Calculated properties

Crystal, Space group, System, Functional, Remark, Result
"hydroxyl-terminated monoclinic HfO2 (-111) (terminal OH: 2.3 nm⁻², bridging OH: 2.3 nm⁻², H2O: 2.3 nm⁻²)", -, "O atom (bonded to H and C; accepting an H bond from O, donating 2 H bonds to O) of intact adsorbed acetylacetone (enol), coverage 0.76 per nm²", r2SCAN on r2SCAN+rVV10 geometries, "at best metastable, as a reacted form is lower", "Bader charge on O in the ground state -1.23 e; net Bader charge of the core-ionized oxygen atom, core-hole charge included -0.79 e; Bader electrons gained by the adsorbate upon core-hole creation (overestimates the charge transfer) 0.14"
unfunctionalized (10-10) face of ZnO in the wurtzite structure, -, "O atom (in C9H21O3Ti; bonded to C and Ti, and to Zn of the surface; one of 2 alike) of the adsorbed product of the step Ti(OiPr)4 → Ti(OiPr)3* + OiPr*, coverage 0.75 per nm²", r2SCAN on r2SCAN+rVV10 geometries, the product may have lower forms, "Bader charge on O in the ground state -1.17 e; net Bader charge of the core-ionized oxygen atom, core-hole charge included -0.73 e; Bader electrons gained by the adsorbate upon core-hole creation (overestimates the charge transfer) 0.28; spread of the O 1s initial-state shifts across like atoms (highest minus lowest) 0.06 eV"
clean (0001)-oriented α-Al2O3 surface, -, "surface O atom (bonded to Al, and to W of the adsorbate; 0.5 Å above the adsorbate-free surface's top heavy atom) beside the adsorbed product of the step WF5* → WF4* + F* (earlier: WF6 dissociates at its bond to F), coverage 0.73 per nm²", r2SCAN on r2SCAN+rVV10 geometries, "the product may have lower forms; less sure, as electrons probably drifted into a level that the hole pulls down", "net Bader charge of the core-ionized oxygen atom, core-hole charge included -0.64 e"
bare hexagonal La2O3(0001), -, "surface O atom (bonded to 3 La, and to B of the adsorbate; 0.1 Å above the adsorbate-free surface's top heavy atom) beside reacted B2H6 (rearranged), coverage 0.83 per nm²", r2SCAN on r2SCAN+rVV10 geometries, other products may be lower, Bader charge on O in the ground state -1.52 e
sandwich of m-phase HfO2(010) between molybdenum (110) slabs (oxygen content raised by 5.6 atoms per nm²), -, O atom (bonded to 4 Hf at 2.15 to 2.33 Å; 2.4 Å from the defect's centre; 4.1 Å into the monoclinic HfO2(010) from the electrode's outer plane) at H on O's site (1.8 Å into the monoclinic HfO2(010) from the electrode's outer plane) in a stack, DFT (r2SCAN), one small model of the interface, Bader charge on O in the ground state -1.39 e; occupancy gain of the atom carrying the core hole (states within about ±1 eV of E_F) 0.00
HZO, Pc, "H_i–La_Hf pair, polar orthorhombic phase, Hf and Zr in alternate (001) planes, charge -2", DFT (r2SCAN), -, "O Bader charge (mean of 2 atoms, 3.1 Å from defect centre) -1.35 e; O Bader charge (mean of 3 atoms, 3.3 Å from defect centre) -1.33 e; Bader charge of one O atom 3.4 Å from the defect center -1.35 e; Bader charge of one O atom 3.5 Å from the defect center -1.35 e; Bader charge of one O atom 4.3 Å from the defect center -1.30 e"
(0001)-oriented β-Si3N4 with surface concentrations of 6.0 × 10¹⁴ NH2/cm² and 6.0 × 10¹⁴ NH/cm², -, "O atom (in C4H10O2Sb; bonded to C and Sb; one of 2 alike) of the adsorbed product of the step N-H* + Sb(OEt)3 → N-Sb(OEt)2* + EtOH, coverage 0.67 per nm²", r2SCAN on r2SCAN+rVV10 geometries, "the product may have lower forms; less sure, as electrons probably drifted into a level that the hole pulls down", "net Bader charge of the core-ionized oxygen atom, core-hole charge included -0.71 e; Bader electrons gained by the adsorbate upon core-hole creation (overestimates the charge transfer) 0.18"
rhombohedral lanthanum aluminate, R-3c, "V_O–Mg_Al pair, charge -1", DFT (r2SCAN), the vacancy's electrons may be shared out unevenly, "O Bader charge (mean of 4 atoms, 2.2 Å from defect centre) -1.53 e; Bader charge of one La atom 2.7 Å from the defect center 1.98 e; Bader charge of one Al atom 2.8 Å from the defect center 1.66 e; La Bader charge (mean of 2 atoms, 2.8 Å from defect centre) 2.02 e; Bader charge of one La atom 2.9 Å from the defect center 2.06 e; Bader charge of one O atom 2.9 Å from the defect center -1.52 e"
bare (111) surface of cubic bixbyite Y2O3, -, "O atom (in C2H5O; bonded to C, and to 2 Y of the surface) of reacted EtOH (split into C2H5O (on Y) and H (on O)), coverage 0.52 per nm²", r2SCAN on r2SCAN+rVV10 geometries, other products may be lower, "Bader charge on O in the ground state -1.31 e; net Bader charge of the core-ionized oxygen atom, core-hole charge included -0.75 e; Bader electrons gained by the adsorbate upon core-hole creation (overestimates the charge transfer) 0.19"
beta-gallium oxide, -, "Zn_Ga–S_O pair, charge -1, on the O site with 3 Ga at 1.84 to 1.94 Å and the Ga site with 4 O at 1.84 to 1.87 Å", DFT (r2SCAN), -, Bader charge of one O atom 4.4 Å from the defect center -1.31 e
baddeleyite (zirconia), -, "Ta_Zr–Sr_Zr pair, charge -1, atom: O with 1 Ta at 1.95 Å, 1 Zr at 2.00 Å and 1 Sr at 2.29 Å, 2.0 Å from the defect", DFT (r2SCAN), -, ground-state Bader charge of O -1.25 e; defect-induced change in the Bader charge on oxygen 0.05 e
c-indium oxide, -, "Mo_In–Ga_In pair, charge +3, on the In site with 6 O at 2.13 to 2.23 Å", DFT (r2SCAN), -, "O Bader charge (mean of 2 atoms, 2.9 Å from defect centre) -1.27 e; Bader charge of one O atom 3.5 Å from the defect center -1.14 e; Bader charge of one O atom 3.7 Å from the defect center -1.26 e; Bader charge of one In atom 3.8 Å from the defect center 1.94 e; Bader charge of one O atom 3.9 Å from the defect center -1.29 e; Bader charge of one O atom 4.1 Å from the defect center -1.26 e"
hafnium silicate, I41/amd, "H_i–V_O pair, charge +1, atom: O with 1 Si at 1.61 Å and 2 Hf at 2.19 to 2.23 Å, 2.4 Å from the defect", DFT (r2SCAN), the H fills the vacancy, ground-state Bader charge of O -1.50 e; defect-induced change in the Bader charge on oxygen -0.02 e
"(111) face of TiN with a full O adlayer, one-third H-capped, occupying the positions of the missing next N layer", -, "surface O atom (bonded to 3 Ti, and to Hf of the adsorbate; 0.2 Å above the adsorbate-free surface's top heavy atom) beside reacted Hf(NMe2)4 (turned into C8H27HfN4 (with H3 from the slab, on O)), coverage 0.62 per nm²", r2SCAN on r2SCAN+rVV10 geometries, an idealized termination; other products may be lower, Bader charge on O in the ground state -1.35 e
Ge(100)-(2×1) slab with one OH at the same end of every dimer in a row and one H at the opposite end, -, "surface O atom (bonded to H and Ge, and to Zn of the adsorbate; donating an H bond to O; level with the adsorbate-free surface's top heavy atom) beside reacted ZnEt2 (split into C2H6OZn (with OH from the slab, on O) and C2H5 (on Ge)), coverage 0.78 per nm²", r2SCAN on r2SCAN+rVV10 geometries, other products may be lower, "Bader charge on O in the ground state -1.27 e; net Bader charge of the core-ionized oxygen atom, core-hole charge included -0.81 e"
clean (110) surface of GaAs, -, "O atom (bonded to C and Si, and to Ga of the surface; one of 2 alike) of intact adsorbed Si(OEt)4, coverage 0.74 per nm²", r2SCAN on r2SCAN+rVV10 geometries, -, "Bader charge on O in the ground state -1.38 e; net Bader charge of the core-ionized oxygen atom, core-hole charge included -0.82 e; Bader electrons gained by the adsorbate upon core-hole creation (overestimates the charge transfer) 0.18; spread of the O 1s initial-state shifts across like atoms (highest minus lowest) 0.06 eV"
zirconium silicate, I41/amd, "V_O–La_Zr pair, charge +1, atom: O with 2 Si at 1.65 to 1.75 Å and 1 Zr at 2.33 Å, 4.2 Å from the defect", DFT (r2SCAN), -, ground-state Bader charge of O -1.61 e; defect-induced change in the Bader charge on oxygen -0.13 e
bare Cu2O(111), -, "surface O atom (bonded to H, and to Si of the adsorbate; 2.0 Å above the adsorbate-free surface's top heavy atom) beside reacted SiH2(NHtBu)2 (split into C8H21N2Si (on Cu and O) and OH (with O from the slab, with no bond to the surface)), coverage 0.81 per nm²", r2SCAN on r2SCAN+rVV10 geometries, "another termination may be more stable; the surface is metastable, as it has a lower form; includes a rearrangement of the slab; other products may be lower", "Bader charge on O in the ground state -1.50 e; net Bader charge of the core-ionized oxygen atom, core-hole charge included -1.03 e"
hydroxylated (001) surface of anatase TiO2 with 4.7 terminal OH groups per nm², -, "surface O atom (bonded to 2 Ti, and to Mo of the adsorbate; 0.9 Å below the adsorbate-free surface's top heavy atom) beside intact adsorbed MoO2Cl2, coverage 0.78 per nm²", r2SCAN on r2SCAN+rVV10 geometries, the real surface's full reconstruction is left out, "Bader charge on O in the ground state -1.15 e; net Bader charge of the core-ionized oxygen atom, core-hole charge included -0.75 e"
amorphous InGaZnO4 with a surface OH density of 6.9 nm⁻², -, "surface O atom (bonded to Ga, and to Hf of the adsorbate; 0.5 Å below the adsorbate-free surface's top heavy atom) beside the adsorbed product of the step O-Hf(NMe2)3* + H2O → O-Hf(NMe2)2(OH)* + HNMe2 (earlier: Hf(NMe2)4 binds at O-H and loses NMe2 as HNMe2), coverage 0.86 per nm²", r2SCAN on r2SCAN+rVV10 geometries, "one small patch, and a learned potential made the glass; the surface is metastable, as it has a lower form; the product may have lower forms", "Bader charge on O in the ground state -1.25 e; net Bader charge of the core-ionized oxygen atom, core-hole charge included -0.74 e"
(101) face of alpha-cristobalite SiO2 carrying 4.9 hydroxyls per square nanometre as single silanols, -, "O atom (in C3H9O4Si; bonded to O and C) of the adsorbed product of the step O-SiHMe(OEt)* + O3 → O-SiH(OEt)(OOOMe)* (earlier: SiHMe(OEt)2 binds at O-H and loses OEt as EtOH), coverage 0.61 per nm²", r2SCAN on r2SCAN+rVV10 geometries, "the product may have lower forms; less sure, as electrons probably drifted into a level that the hole pulls down", "net Bader charge of the core-ionized oxygen atom, core-hole charge included -0.29 e; Bader electrons gained by the adsorbate upon core-hole creation (overestimates the charge transfer) 0.06"
"bare CoSi2(111), ending in a Si-Co-Si trilayer", -, "O atom (bonded to C and Ti) of intact adsorbed Ti(OMe)4, coverage 0.91 per nm²", r2SCAN on r2SCAN+rVV10 geometries, the hole is probably overscreened in this small cell, "net Bader charge of the core-ionized oxygen atom, core-hole charge included -0.70 e; Bader electrons gained by the adsorbate upon core-hole creation (overestimates the charge transfer) 0.75"
Si(100)-(2×1) slab with one OH at the same end of every dimer in a row and one H at the opposite end, -, "surface O atom (bonded to H and Si, and to Ta of the adsorbate; donating an H bond to O; 0.1 Å below the adsorbate-free surface's top heavy atom) beside intact adsorbed TaF5, coverage 0.85 per nm²", r2SCAN on r2SCAN+rVV10 geometries, "the surface is metastable, as it has a lower form", "Bader charge on O in the ground state -1.45 e; net Bader charge of the core-ionized oxygen atom, core-hole charge included -0.93 e"
"Ir(111), with a quarter layer of O in fcc hollows (2×2)", -, "surface O atom (bonded to Ir, and to C of the adsorbate; 0.9 Å above the adsorbate-free surface's top heavy atom) beside intact adsorbed CF3, coverage 0.98 per nm²", r2SCAN on r2SCAN+rVV10 geometries, a bond of the surface opens, "Bader charge on O in the ground state -1.15 e; net Bader charge of the core-ionized oxygen atom, core-hole charge included -0.70 e"